Computed values

MACE-MPA-0 (machine-learned potential) gives Bi4S3O3 (space group Cc) a frequency of the highest optical mode at Γ in the computed cell of 509.7 1/cm.
r2SCAN gives Be substituting for B in Mg3BN3 (space group P4/mmm) (1 in 8) a net magnetic moment of the simulation cell (spin only) of 1 μ_B and a largest local magnetic moment (spin contribution) of 0.123 μ_B.
MGGAC predicts that Mg substituting for Bi (site 2 of 2) in SrBi2O4 (space group C2/m) (1 in 8) has a net magnetic moment of the simulation cell (spin only) of 1 μ_B and a largest local magnetic moment (spin contribution) of 0.716 μ_B.
HSE06 gives a neutral Cl vacancy in RbBrCl2 (space group R-3m) (48-atom cell, from the pure elements) (remark: doubtful: it includes the strain energy of another functional's geometry) a formation energy of 1.05 eV.
DD-r2SCANH gives the neutral Pd vacancy (V_Pd) in Cs₂PdHgBr₆ (space group I4/mmm) (calculated in a cell of 40 atoms) (remark: doubtful: a hybrid seldom loses a moment, so this one has probably kept a false state from its start) a calculated maximum gap around the Fermi energy of 0.909 eV, a net magnetic moment of the simulation cell (spin only) of 0.000 μ_B and a largest local magnetic moment (spin contribution) of 0.000 μ_B.
r2SCAN predicts that RaAg₂SnSe₄ (001) (space group I222) (slab thickness = 8.5 Å) has a calculated minimum direct band gap of 1.410 eV.
r2SCAN+rVV10 predicts that Fe2O3 (space group R-3c) has a DOS within ~0.4 eV of EF of 0.177 states/eV per atom, a DOS spin polarization near EF of -23.32 % and a largest local magnetic moment (spin contribution) of 4.071 μ_B. As measured, Fe2O3 (R-3c) has an ordered moment of 4.9 μB (α, for Fe, 4.2 K).
HSE06 predicts that Mg₄Cd₆Se₃STe₆ (space group C2) has a density ρ of 4.742 g/cc, a mean nearest-neighbor separation of 2.707 Å, a lattice parameter a of 6.334 Å, a unit-cell parameter b of 31.53 Å, a unit-cell edge length c of 6.334 Å and a conventional unit cell angle β of 90.01 deg.
PBEsol gives a Bi dopant on an Y site (Bi_Y) in YB₄ (space group P4/mbm) (1 out of 8) a lattice parameter a of 7.093 Å, a unit-cell edge length c of 4.024 Å and a volumetric strain based on volume per atom of 1.710 %.
PET-OMAD-S (machine-learned potential) gives the neutral C vacancy (V_C) (site 2 of 3) in Nb₆C₃N (space group R3) (40-atom cell, μi = μi(pure element)) a formation energy of 1.85 eV.
HSE06 predicts that CdZn₂HgSe₃Te (space group Cm) has a directional harmonic mean hole mass ⟨1/mh*⟩⁻¹ of 0.213 m_e and a mixing energy relative to CdHg₃Se₃Te and CdZn₃Se₃Te in the R3m structure of 2.534 meV/atom.
vdW-DF3-opt2 gives Pd₃Au₃Cu₂ (space group Immm) a DOS within ~0.2 eV of EF of 0.323 states/eV per atom.
r2SCAN predicts that the (010) surface of AgOF (space group C2/m) (9.6 Å film) has a mean nearest-neighbor separation of 1.898 Å, a slab thickness d between the centres of the outermost atoms of 7.441 Å and a shortest interatomic contact of 1.260 Å.
rev-vdW-DF2 predicts that Cl substituting for Te in 1T-SiTe2 (space group P-3m1) (1 in 18) has a DOS within ~0.4 eV of EF of 0.451 states/eV per atom.
r2SCAN predicts that a Nb dopant on a Zr site (Nb_Zr) in Zr₄CoAg (space group P4/mcc) (1 out of 16) has a calculated E_LUMO − E_HOMO of 0.000 eV.
WC predicts that a (100)-oriented slab of MgHfZn (≈8 Å thick, Mg → In substitution at the outermost Mg sites) has a DOS within ~0.2 eV of EF of 0.776 states/eV per atom.